DFT results

Within r²SCAN-L, Li4OCl2 [I4/mmm] is found to have a volume of 12.8 Å³ per atom.
ZrS2 [Fd-3m] was studied in DFT-PBEsol, where its volume equals 22.7 Å³ per atom.
Within PET-OMAD-S (machine-learned potential), In4Ga2P3As3 [P3m1] is found to have a volume of 25.0 Å³ per atom.
Within SevenNet-l3i5 (machine-learned potential), pyrite-type GeN2 [Pa-3] (at 15 GPa) is found to have a volume of 8.5 Å³ per atom.